DFT results

| crystal | space group | system | method | computed band-gap energy [eV] |
|---|---|---|---|---|
| GaGe₂Sb(110) | I4̄2d | 6.3 Å film | r2SCAN | 0.0 |
| As₄Se₃SBr₄ | Cm | - | LDA | 1.0 |
| Nb2MoZn | P4/mmm | (110) surface, 4.6 Å film | HSE06 | 0.0 |
| PtHfSe₃Te | C2/m | - | HSE06+D3(BJ) | 0.0 |